## monoclinic Sr₂CoNi₂F₁₀ (C2/m)
r2SCAN results
largest atomic spin magnetic moment: 2.750 Bohr magnetons

## Rb2Mn5As4 (Cmcm)
PBE results
largest atomic spin magnetic moment: 3.830 Bohr magnetons